Calculated properties

Within r2SCAN+rVV10, one Cs atom on free-standing graphene with a six-atom hole (one ring) whose 6 rim atoms each carry one F (where it lands) (remark: this method missed its lab check) is found to have a distance from the sheet's mid-plane of 2.77 angstrom.

Within r2SCAN+rVV10, a rearranged form of hydroxylated hexagonal La2O3(0001), with OH, after adsorbing 6.7 HCl per nm² (1.20 nm² cell) (remark: a rebuilt layer, which a real surface needn't reach; from a provisional projection) is found to have a mean ICOHP of the intact O–La back bonds before modification, for surface O bonded to 1 H of the added atoms of -3.60 eV and a mean ICOHP of remaining oxygen–lanthanum back bonds after the modification at surface O attached to 1 added H of -2.55 eV.

Within HSE06, As on O's site in beta-Ga2O3 (C2/m) (charge 0, spin 1/2, on the O site with 3 Ga at a mean 1.91 Å, about Cs symmetry, nucleus: Ga with 6 O at 1.94 to 2.09 Å, 4.46 Å from the atom with the most spin, mean of 2 alike) (remark: this charge is never the stable one; the isotropic part lacks core polarization) is found to have a ⁶⁹Ga principal hyperfine coupling constant (smallest in magnitude) of 22.5 MHz, a gallium-69 hyperfine parameter along the principal axis of second-strongest coupling of 22.7 MHz and a largest-magnitude principal value of the ⁶⁹Ga hyperfine tensor of 28.9 MHz.

Within HSE06, the Tc interstitial (Tc_i) in Si (silicon) (charge 0, spin 1/2, about D2d symmetry, nucleus: Si with 4 Si at 2.36 Å, 6.08 Å from the atom with the most spin, mean of 8 alike) (remark: sensitive to the k-mesh) is found to have a N↑ − N↓ in the atom's Voronoi cell of 0.004 electrons and a p-orbital spin population in the atom's PAW sphere of 0.002 electrons.